Simulation summary

- Tl<sub>2</sub>HgSnSe<sub>4</sub> (I-42m, tetragonal): r²SCAN+rVV10 B/G ratio 2.12, longitudinal wave velocity 2.56 km s⁻¹, transverse speed of sound 1.38 km s⁻¹, mean sound speed 1.54 km s⁻¹, Debye temperature θ<sub>D</sub> 151 K, glass limit of κ<sub>lat</sub> 0.32 W/mK
- Ta<sub>2</sub>Cr<sub>4</sub>Ge<sub>3</sub>C<sub>3</sub> (C2/c, monoclinic): DFT (r2SCAN) number of 4p electrons per germanium atom in filled states 2.8, germanium 4p band centre (filled states only, Fermi level at zero) -3.97 eV, number of 2p electrons per carbon atom in filled states 3.3, carbon 2p band centre (filled states only, Fermi level at zero) -4.92 eV